DFT results

Formula & Case & Method & Remark & Result \\
\hline
TiCl$_{4}$ on SH/H-terminated Ge(100)-(2×1), one of each per dimer, with the SH groups all on one side of the dimer row & molecular adsorption, coverage 0.78 nm⁻² & r²SCAN+rVV10 & - & net QTAIM charge of the adsorbate -0.15 e; vacuum level shift upon adsorption 0.30 eV \\
pyridine adsorbed on bare monoclinic HfO2(-111) & molecular adsorption, coverage 0.76 nm⁻² & r²SCAN+rVV10 & - & net QTAIM charge of the adsorbate 0.06 e; vacuum level shift upon adsorption -1.10 eV \\
Al(NEt2)3 adsorbed on α-cristobalite SiO2(101) with 4.9 single silanols per nm² & molecular adsorption, coverage 0.61 nm⁻² & r²SCAN+rVV10 & at best metastable, as a reacted form is lower in r2SCAN+rVV10 & net QTAIM charge of the adsorbate 0.21 e; vacuum level shift upon adsorption -0.43 eV \\
SiBrCH$_{3}$ on the Si-terminated (021) facet of TiSi$_{2}$ in the C49 structure (axis convention a < c < b) & - & rev-vdW-DF2 & some starts fell apart, so it may be short-lived & net atoms-in-molecules (AIM) charge of the adsorbate -0.01 e; ΔΦ (after minus before adsorption) at one adsorbate per 1.36 nm² -0.18 eV; highest harmonic vibrational frequency of the adsorbate 3038 cm^-1 \\
Ru(Me-amd)(CO) adsorbed on Al-terminated RuAl(100) & Me-amd: N,N'-dimethylacetamidinate & rev-vdW-DF2 & - & net atoms-in-molecules (AIM) charge of the adsorbate -2.80 e; ΔΦ (after minus before adsorption) at one adsorbate per 1.07 nm² 0.15 eV; highest harmonic vibrational frequency of the adsorbate 3089 cm^-1 \\
AlCl3F adsorbed at the Al-terminated γ-TiAl(110) surface & - & rev-vdW-DF2 & - & net atoms-in-molecules (AIM) charge of the adsorbate -2.02 e; ΔΦ (after minus before adsorption) at one adsorbate per 1.37 nm² 0.54 eV; highest harmonic vibrational frequency of the adsorbate 420 cm^-1 \\
Ru(0001) with adsorbed CH$_{3}$C(C)CHC(CH$_{3}$)CH$_{2}$O & - & rev-vdW-DF2 & - & net atoms-in-molecules (AIM) charge of the adsorbate -1.14 e; ΔΦ (after minus before adsorption) at one adsorbate per 1.02 nm² -0.97 eV; highest harmonic vibrational frequency of the adsorbate 2991 cm^-1 \\
SiCl$_{4}$ adsorbate on a GaAs(100)-(2×2) slab ending in As dimers that each hold one H atom & molecular adsorption, coverage 0.78 nm⁻² & r²SCAN+rVV10 & - & net QTAIM charge of the adsorbate -0.03 e; vacuum level shift upon adsorption -0.11 eV \\
Co(CH$_{2}$CHCH$_{2}$)(CO)$_{2}$/CoSi(100) adsorption system (Co/Si-terminated, 3.8 CO/nm² preadsorbed) & surface cell area 1.56 nm² & rev-vdW-DF2 & an adsorbed state may be short-lived & net atoms-in-molecules (AIM) charge of the adsorbate -0.70 e; work function shift upon adsorption -0.02 eV; highest harmonic vibrational frequency of the adsorbate 3079 cm^-1 \\
N2H4 adsorbed on a free sheet of graphene & coverage 0.77 per nm², intact & r²SCAN+rVV10 & - & net QTAIM charge of the adsorbate 0.00 e; Δφ upon adsorption 0.23 eV \\
Cu(cyclo[CH$_{2}$CH$_{2}$CHCHCH$_{2}$CHCHCH]) on the Cu(111) surface & - & rev-vdW-DF2 & - & net atoms-in-molecules (AIM) charge of the adsorbate 0.16 e; ΔΦ (after minus before adsorption) at one adsorbate per 0.9 nm² -1.07 eV; highest harmonic vibrational frequency of the adsorbate 3080 cm^-1 \\
Mo* on Mo(110) in the presence of 8.9 preadsorbed C* per nm² & surface cell area 1.12 nm² & rev-vdW-DF2 & the surface itself rearranges; the layer rearranges into a lower form than its reference; may include a further rebuilding of the surface & net atoms-in-molecules (AIM) charge of the adsorbate 0.69 e; work function shift upon adsorption -0.47 eV; highest harmonic vibrational frequency of the adsorbate 252 cm^-1 \\
SiCl$_{4}$ adsorbed on the β-Si$_{3}$N$_{4}$(0001) surface bearing 6.0 F and 6.0 NH groups per nm² & molecular adsorption, coverage 0.67 nm⁻² & r²SCAN+rVV10 & - & net QTAIM charge of the adsorbate 0.03 e; vacuum level shift upon adsorption -0.06 eV \\
atomic O adsorbed on bare cubic TaN(100), distorted & adsorbate loading of 0.65 per nm² & r²SCAN+rVV10 & a lower magnetic state wasn't used; distant slab atoms move, so it may depend on the cell's size; the thin slab distorts; the surface is metastable, as it has a lower form; a bond of the surface opens & net QTAIM charge of the adsorbate -1.19 e; Δφ upon adsorption 0.21 eV; modulus of the adsorbate's Hirshfeld-projected spin magnetic moment 0.00 Bohr magnetons \\
cyclo-CCHCHCHCH adsorbed on W(110) & - & rev-vdW-DF2 & - & net atoms-in-molecules (AIM) charge of the adsorbate -1.01 e; ΔΦ (after minus before adsorption) at one adsorbate per 1.14 nm² -0.64 eV; highest harmonic vibrational frequency of the adsorbate 3126 cm^-1 \\
AlH3(NMe3) adsorbed on hydroxylated α-Al2O3(0001), with 15.3 bridging OH per nm² & molecular adsorption, coverage 0.73 nm⁻² & r²SCAN+rVV10 & - & net QTAIM charge of the adsorbate 0.10 e; vacuum level shift upon adsorption -0.32 eV \\
cyclo[CH$_{2}$CH$_{2}$CHCHCH]/δ-Ni$_{2}$Si(100), Ni-terminated (axes b < a < c) & - & rev-vdW-DF2 & - & net atoms-in-molecules (AIM) charge of the adsorbate -0.15 e; ΔΦ (after minus before adsorption) at one adsorbate per 1.05 nm² -0.68 eV; highest harmonic vibrational frequency of the adsorbate 3098 cm^-1 \\
EtI adsorbed on Si(100)-(2×1), with one H on each dimer atom & molecular adsorption, coverage 0.85 nm⁻² & r²SCAN+rVV10 & - & net QTAIM charge of the adsorbate 0.01 e; vacuum level shift upon adsorption -0.22 eV \\
Co(CO)4 adsorbed on Si-terminated CoSi2(111) precovered with 3.6 CO per nm² & 1.12 nm² cell & rev-vdW-DF2 & - & net atoms-in-molecules (AIM) charge of the adsorbate -0.82 e; work function shift upon adsorption -0.13 eV; highest harmonic vibrational frequency of the adsorbate 2055 cm^-1 \\
CH$_{3}$C adsorbed on tetragonal MoSi$_{2}$(110) with mixed Mo/Si termination & - & rev-vdW-DF2 & - & net atoms-in-molecules (AIM) charge of the adsorbate -1.62 e; ΔΦ (after minus before adsorption) at one adsorbate per 1.25 nm² -0.12 eV; highest harmonic vibrational frequency of the adsorbate 2968 cm^-1 \\
CH3CH(CH3)NCHCNC(CH2)CH3 adsorbed on Ni(111) & - & rev-vdW-DF2 & - & net atoms-in-molecules (AIM) charge of the adsorbate -0.88 e; ΔΦ (after minus before adsorption) at one adsorbate per 1.32 nm² -1.07 eV; highest harmonic vibrational frequency of the adsorbate 3033 cm^-1 \\
O3 adsorbed on Rh(111) precovered with 1.9 (EtCp) per nm² & 1.57 nm² cell & rev-vdW-DF2 & includes a transfer of charge that depends on the cell, and is probably overstated; an adsorbed state may be short-lived; only a state on top of the layer, and a chemisorbed one may have been missed; it may split as it lands & net atoms-in-molecules (AIM) charge of the adsorbate -0.50 e; work function shift upon adsorption 1.01 eV; highest harmonic vibrational frequency of the adsorbate 1024 cm^-1 \\
SiHCl$_{2}$ adsorbed on the Si-terminated TaSi$_{2}$(10$\bar{1}$2) surface & - & rev-vdW-DF2 & some starts fell apart, so it may be short-lived & net atoms-in-molecules (AIM) charge of the adsorbate -0.46 e; ΔΦ (after minus before adsorption) at one adsorbate per 1.53 nm² 0.07 eV; highest harmonic vibrational frequency of the adsorbate 1456 cm^-1 \\
NH$_{2}$/NiSi(010) adsorption system, bare substrate, Pnma axes with b < a and b < c & molecular adsorption, coverage 0.89 nm⁻² & r²SCAN+rVV10 & the thin slab distorts; the surface is metastable, as it has a lower form & net QTAIM charge of the adsorbate -0.77 e; Δφ upon adsorption -0.33 eV; modulus of the adsorbate's Hirshfeld-projected spin magnetic moment 0.00 Bohr magnetons \\